crystal; symmetry; method; remark; theoretical offset of the absorption onset above the band gap [eV]; direct absorption edge (α = 10 μm⁻¹) [eV]; α_dir(589 nm) [per μm]; ideal PCE at 0.5 μm absorber thickness (direct transitions only) [%]
HgCrNpO6; C2/c; r2SCAN shifted to the HSE06 gap; -; 0.29; 2.45; 1.1; 16.8
Ho3SbO3; C2/m; r2SCAN shifted to the HSE06 gap; 4f levels left out; 0.73; 1.78; 12; 14.0
tetragonal RbZn4As2P; P4/mmm, tetragonal; r2SCAN shifted to the HSE06 gap; -; 1.26; 2.81; 2.5; 7.5
rhombohedral Rb2UTaS6; R-3m, rhombohedral; r2SCAN+rVV10 shifted to the HSE06 gap; -; 0.20; 1.06; 14; 21.6